| Formula | System | Theory | Remark | Result |
|---|---|---|---|---|
| Si(001)-2×1 with H background coverage around the reaction site and one Ge atom just beneath that site | reaction SiHCl3(g) → SiHCl2* + Cl* (dissociative adsorption) at the two atoms of one dimer (bare Si and bare Si), in-plane supercell area 2.36 nm² | HSE06-D3(BJ)//r²SCAN+rVV10 | not checked against measurements | adsorption energy before reaction (negative if bound) -0.49 eV; reaction energy from separated reactants to product -2.62 eV |
| alpha-cristobalite SiO₂ (101) surface, single silanol coverage 4.9 /nm² | reaction O-Zr(C5H5)(NMe2)2* + H → O-Zr(C5H5)(NMe2)* + HNMe2 (ligand's removal by a hydrogen atom; following O-H* + ZrCp(NMe2)3 → O-Zr(C5H5)(NMe2)2* + HNMe2; the grafted Zr is bonded to one O of the surface), in-plane supercell area 1.63 nm² | ωB97M-V//r²SCAN+rVV10 | not checked against measurements; the surface has already gained unpaired spins | adsorption energy before reaction (negative if bound) -0.39 eV |
| H-covered Si(001)-2×1 | reaction GeCl2(g) + H* → GeHCl2* (insertion in a surface bond) at a surface Si atom, 2.36 nm² cell | HSE06-D3(BJ)//r²SCAN+rVV10 with a CCSD(T) cluster correction | not checked against measurements | reactant adsorption energy (negative if bound) -0.59 eV; reaction energy ΔE (separated reactants → product) -1.05 eV |
| hydroxylated (1̄11) surface of monoclinic HfO₂, bearing 2.3 terminal and 2.3 bridging OH groups per square nanometre | reaction (O)2HfCl2* + H2O → (O)2HfCl(OH)* + HCl (co-reactant's ligand exchange; following O-H* + HfCl4 → O-HfCl3* + HCl and then O-H* + O-HfCl3* → (O)2HfCl2* + HCl; the grafted Hf is bonded to two O of the surface), in-plane supercell area 1.31 nm² | ωB97M-V//r²SCAN+rVV10 | not checked against measurements; the reference surface relaxed to a lower form | adsorption energy before reaction (negative if bound) -1.55 eV; overall reaction energy, from separated reactants to separated products 0.42 eV; reaction energy at the most stable site found, from separated reactants to separated products 0.38 eV; ΔE_rxn from the separated reactants to the adsorbed products, prior to desorption 0.32 eV; energy required to desorb the gaseous product 0.10 eV |
| bare Ge(001)-2×1 surface | reaction BH3(g) → BH2* + H* (dissociative adsorption) at the two atoms of one dimer (bare Ge and bare Ge), in-plane supercell area 2.56 nm² | HSE06-D3(BJ)//r²SCAN+rVV10 | not checked against measurements | adsorption energy before reaction (negative if bound) -1.45 eV |
| (0001) face of beta-Si₃N₄ bearing 6.0 chlorine atoms and 6.0 NH groups per square nanometer | etch step (*N)2(*NH)SiCl + H2O(g) → (*N)2(*NH)Si(OH) + HCl(g) (H2O replacing Cl), A_cell = 1.50 nm² | rev-vdW-DF2//r²SCAN+rVV10 | not checked against measurements | reactant adsorption energy (negative if bound) -0.15 eV; energy of the separated products relative to the separated reactants -0.18 eV; ΔE (separated reactants → adsorbed products) -0.47 eV; E_des of the gaseous product 0.29 eV |
| otherwise H-covered 4H-SiC(0001) with bilayer steps | reaction B(CH3)3(g) → B(CH3)2* + CH3* (dissociative adsorption) at two neighbouring atoms of a step's edge (bare C and bare C), 2.62 nm² cell | HSE06-D3(BJ)//r²SCAN+rVV10 | not checked against measurements | adsorption energy before reaction (negative if bound) -0.42 eV; reaction energy from separated reactants to product -2.79 eV |
| (110) ZnF₂ | ligand transfer F* + SiCl4 → Cl* + SiFCl3, which hands Cl to a top Zn atom (originally bonded to 5 F), 1.65 nm² slab cell | RPBE//r²SCAN+rVV10 | not checked against measurements | adsorption energy before reaction (negative if bound) 0.37 eV; net reaction energy including product desorption, relative to the separated reactants -0.54 eV; ΔE_rxn (separated reactants → adsorbed products, before desorption) 0.35 eV; E_des(product) -0.89 eV |